Simulation summary

At the PET-MAD-S 1.6 (machine-learned potential) level, Cl substituting for S (next to 1 Ti) in Ti2Sn3S6Se4 [P-1] (1 in 12) (remark: doubtful: it includes the strain energy of another functional's geometry) shows a substitution energy of -1.0 eV.
According to SCAN+rVV10, Ga on the Te site in SnTeS4 [#31] (site fraction 1/4) (remark: doubtful: the cell isn't fully relaxed) has a substitution energy of -1.1 eV.
At the PBEsol level, As on the S site (next to 3 Cr and 1 Ni) in Cr4NiGaS8 [#119] (site fraction 1/16) shows a substitution energy of 1.2 eV.
At the r2SCAN level, Cd substituting for Au (site 1 of 2) in Au4Ag3Bi [Pmma] (1 in 16) shows a substitution energy of -0.2 eV.